First-principles data

- O vacancy near the nitrided SiO₂/4H-SiC interface (polar faces), 0.4 Å into the amorphous SiO2 from interface 1, the Si face, (0001), of 4H-SiC against nitrided SiO2, total charge 0, reaction: Si-Si + NH3 → Si-NH2 + H-Si: HSE06 (remark: one path at one site in one model; an end point may not be fully relaxed; may include a change elsewhere in the stack; not checked against measurements) energy change from the isolated neutral site and gaseous NH₃ to the final state -0.37 eV